Simulation summary

crystal	symmetry	system	method	remark	result
Hf₃Ta₄NbC₈	Cm	P(C) (site 2 of 8), 1-in-24 replacement	PBEsol	-	ΔE_sub 1.09 eV
BaPdP	P2₁3	neutral V(Ba), 24-atom supercell, referenced to the pure elements	HSE06	doubtful: it includes the strain energy of another functional's geometry	defect formation enthalpy ΔH_f 3.17 eV